DFT results

An F atom (bonded to Xe, and to Hf of the surface) of intact adsorbed XeF2 on clean (-111)-oriented monoclinic HfO2 surface (at a coverage of 0.76/nm²) was studied in r²SCAN ΔSCF on r²SCAN+rVV10 geometries (remark: its lab check passed, but had no case like this; at best metastable, as a reacted form is lower; less sure, as electrons probably drifted into a level that the hole pulls down), where its binding energy Eb of the fluorine 1s level with respect to the vacuum level of the surface without adsorbates (calibrated to one measured line) equals 690.89 eV.